compound	case	theory	remark	result
Rh(111) (clean surface)	Cl atom (in Cl2OW; bonded to W, and to Rh of the surface) of reacted WOCl4 (split into Cl2OW (on Rh) and 2 × Cl (on Rh)), adsorbed at a surface density of 1.01 × 10¹⁴ per cm²	r²SCAN ΔSCF on r²SCAN+rVV10 geometries	not checked against measurements; other products may be lower	Cl 2p3/2 binding energy shift relative to Cl bonded to W in gas-phase WOCl₄ (work function of the adsorbate-free surface added) -2.05 eV; Cl 2p3/2 BE shift, initial-state part (adsorbate-free surface WF added, reference: Cl bonded to W in gas-phase WOCl₄) 0.62 eV; electronic relaxation part of the work-function-corrected chlorine 2p3/2 XPS shift vs. Cl attached to W in WOCl₄ vapour (Φ of the adsorbate-free surface added) -2.67 eV
clean Si(111)-(2×2) adatom–rest-atom surface	Cl atom (bonded to Si of the surface) of reacted BCl3 (split into BCl2 (on Si) and Cl (on Si)), adsorbed at a surface density of 0.65 × 10¹⁴ per cm²	r²SCAN ΔSCF on r²SCAN+rVV10 geometries	not checked against measurements; the real surface's full reconstruction is left out; other products may be lower	chemical shift ΔE_b of the chlorine 2p3/2 binding energy relative to chlorine bonded to boron in BCl₃ vapour -2.85 eV; initial-state contribution to the Cl 2p3/2 core-level shift relative to Cl bonded to B in gas-phase BCl₃ -0.45 eV; Cl 2p3/2 BE shift due to final-state effects, referenced to Cl bound to B in BCl₃ vapor -2.40 eV
bare α-Al2O3(0001)	Cl atom (in Cl3Si; bonded to Si) of the adsorbed product of the step SiCl3* → SiCl2* + Cl* (earlier: Si2Cl6 dissociates at its bond to SiCl3; SiCl3 = trichlorosilyl), coverage 0.73 per nm²	HSE06 ΔSCF on r²SCAN+rVV10 geometries	not checked against measurements; the product may have lower forms	chemical shift ΔE_b of the chlorine 2p3/2 binding energy relative to chlorine bonded to silicon in Si₂Cl₆ vapour -2.40 eV
pristine bixbyite-type In₂O₃(111)	Cl atom (bonded to 2 In of the surface) of reacted HCl (split into Cl (on In) and H (on O)), adsorbed at a surface density of 0.56 × 10¹⁴ per cm²	r²SCAN ΔSCF on r²SCAN+rVV10 geometries	not checked against measurements; other products may be lower	chemical shift ΔE_b of the chlorine 2p3/2 binding energy relative to chlorine bonded to hydrogen in HCl vapour -3.84 eV; initial-state contribution to the Cl 2p3/2 core-level shift relative to Cl bonded to H in gas-phase HCl -0.88 eV; Cl 2p3/2 BE shift due to final-state effects, referenced to Cl bound to H in HCl vapor -2.96 eV
fluorinated wurtzite ZnO(10-10), with 11.9 F per nm²	Cl atom (bonded to 2 Zn of the surface) of reacted SiHCl3 (split into Cl2HSi (on O) and Cl (on Zn)), coverage 0.75 per nm²	PBEsol ΔSCF on r²SCAN+rVV10 geometries	not checked against measurements; the surface is metastable, as it has a lower form; other products may be lower	chemical shift ΔE_b of the chlorine 2p3/2 binding energy relative to chlorine bonded to silicon in SiHCl₃ vapour -1.02 eV
0.25 ML O(fcc)/Ir(111)-(2×2)	Cl atom (bonded to W; Cl-W 2.26 Å) of intact adsorbed WOCl4, adsorbed at a surface density of 0.98 × 10¹⁴ per cm²	RPBE ΔSCF on r²SCAN+rVV10 geometries	not checked against measurements; partly dissociated, with a bond stretched by over 18%; at best metastable, as a reacted form is lower; a bond of the surface opens	Cl 2p3/2 binding energy shift relative to Cl bonded to W in gas-phase WOCl₄ (work function of the adsorbate-free surface added) -2.17 eV
distorted form of the adsorbate-free c-TaN(100) surface	Cl atom (bonded to Si, and to Ta of the surface; one of 3 alike) of intact adsorbed SiCl4, adsorbed at a surface density of 0.65 × 10¹⁴ per cm²	r²SCAN ΔSCF on r²SCAN+rVV10 geometries	not checked against measurements; the thin slab distorts; the surface is metastable, as it has a lower form; partly dissociated, with a bond stretched by over 18%; the slab is probably too thin, so it may be 0.4 eV off; at best metastable, as a reacted form is lower	Cl 2p3/2 binding energy shift relative to Cl bonded to Si in gas-phase SiCl₄ (work function of the adsorbate-free surface added) -4.11 eV; Cl 2p3/2 BE shift, initial-state part (adsorbate-free surface WF added, reference: Cl bonded to Si in gas-phase SiCl₄) -1.40 eV; electronic relaxation part of the work-function-corrected chlorine 2p3/2 XPS shift vs. Cl attached to Si in SiCl₄ vapour (Φ of the adsorbate-free surface added) -2.71 eV
ZrO₂(001) (monoclinic, hydroxylated, bridging OH at 7.5 nm⁻²)	Cl atom (in Cl2HHfO; bonded to Hf; accepting an H bond from O; one of 2 alike) of the adsorbed product of the step O-HfCl3* + H2O → O-HfCl2(OH)* + HCl (earlier: HfCl4 binds at O-H and loses Cl as HCl), adsorbed at a surface density of 0.93 × 10¹⁴ per cm²	PBEsol ΔSCF on r²SCAN+rVV10 geometries	not checked against measurements; the product may have lower forms	chemical shift ΔE_b of the chlorine 2p3/2 binding energy relative to chlorine bonded to hafnium in HfCl₄ vapour -2.87 eV